- C10H18N8NiO2 (P-1): r2SCAN+rVV10 valence-band separation Ev1 − Ev2 0.49 eV
- Ra2ZnBi2 (Ibam, No. 72): r2SCAN+rVV10 valence-band separation Ev1 − Ev2 0.00 eV
- NaBaBO3 (C2/m): r2SCAN meta-GGA valence-band separation Ev1 − Ev2 0.08 eV
- ErYNCl3 (C2/m): r2SCAN+rVV10 valence-band separation Ev1 − Ev2 0.48 eV
- SrTiV2O8 (P-3m1, No. 164): r2SCAN meta-GGA valence-band separation Ev1 − Ev2 0.20 eV
- PbPa2Se6 (P-31m): r2SCAN+rVV10 valence-band separation Ev1 − Ev2 0.65 eV
- CsNaHgSe (P4/nmm, No. 129): r2SCAN+rVV10 valence-band separation Ev1 − Ev2 0.00 eV
- Ge2S5 (P-1, No. 2): r2SCAN+rVV10 valence-band separation Ev1 − Ev2 0.08 eV
- CsGa(SeO4)2 (C2/m, No. 12): r2SCAN meta-GGA valence-band separation Ev1 − Ev2 0.12 eV
- NaTlP2O6 (C2/c, No. 15): r2SCAN meta-GGA valence-band separation Ev1 − Ev2 0.00 eV
- LiAc4AgO8 (Cmmm, No. 65): r2SCAN meta-GGA valence-band separation Ev1 − Ev2 0.00 eV
- Cs2PO3F (Pnma, No. 62): r2SCAN meta-GGA valence-band separation Ev1 − Ev2 0.00 eV
- C16H14CaN2O4 (C2/c, No. 15): r2SCAN+rVV10 valence-band separation Ev1 − Ev2 0.21 eV
- C8H14Cl2N10 (P-1): r2SCAN+rVV10 valence-band separation Ev1 − Ev2 0.51 eV
- MgZn3S4 (P-43m, No. 215): r2SCAN meta-GGA valence-band separation Ev1 − Ev2 0.00 eV
- BiGaO2S (P4mm, No. 99): r2SCAN meta-GGA valence-band separation Ev1 − Ev2 0.35 eV
- Zr3Ru4Sn (R-3m, No. 166): r2SCAN meta-GGA valence-band separation Ev1 − Ev2 0.02 eV
- K2GeF4 (Cmcm, No. 63): r2SCAN meta-GGA valence-band separation Ev1 − Ev2 1.70 eV
- Cs2SrCl4 (Pbam): r2SCAN+rVV10 valence-band separation Ev1 − Ev2 0.00 eV
- BaSrSiO4 (P2_1/m, No. 11): r2SCAN meta-GGA valence-band separation Ev1 − Ev2 0.04 eV
- LaAg2Cl5 (C2/c): r2SCAN+rVV10 valence-band separation Ev1 − Ev2 0.08 eV
- KIn(BF4)2 (P-3, No. 147): r2SCAN meta-GGA valence-band separation Ev1 − Ev2 2.42 eV
- FrSmZnSe3 (Cmcm, No. 63): r2SCAN+rVV10 valence-band separation Ev1 − Ev2 0.00 eV
- NaAtO2F2 (Cmcm): r2SCAN meta-GGA valence-band separation Ev1 − Ev2 0.00 eV
- Mg4TeSe3 (R3m): r2SCAN+rVV10 valence-band separation Ev1 − Ev2 0.00 eV
- Bi4In2S9 (P-3c1, No. 165): r2SCAN+rVV10 valence-band separation Ev1 − Ev2 0.25 eV
- LaAuOS (Cmme, No. 67): r2SCAN meta-GGA valence-band separation Ev1 − Ev2 0.85 eV
- Cs2ScGaS4 (Fddd, No. 70): r2SCAN+rVV10 valence-band separation Ev1 − Ev2 0.00 eV
- CaSn2Te3 (Immm): r2SCAN+rVV10 valence-band separation Ev1 − Ev2 1.29 eV
- Cs5H2F3 (C2/m, No. 12): r2SCAN+rVV10 valence-band separation Ev1 − Ev2 0.17 eV
- Ga2TeSe2 (Cc): r2SCAN+rVV10 valence-band separation Ev1 − Ev2 0.76 eV
- Mg4P2O (I4/mmm): r2SCAN meta-GGA valence-band separation Ev1 − Ev2 0.04 eV